Calculated properties

The Si_{Zr}–Sr_{Zr} complex in monoclinic zirconium(IV) oxide [P2₁/c, #14] (charge -1, spin 1/2, about C1 symmetry, nucleus: Zr with 7 O at 2.07 to 2.28 Å, 2.17 Å from the atom with the most spin) was studied in r2SCAN on HSE06 geometries (remark: this charge is never the stable one; the sign means little, as η is near 1), where its quadrupolar coupling constant of ⁹¹Zr equals 11.4 MHz.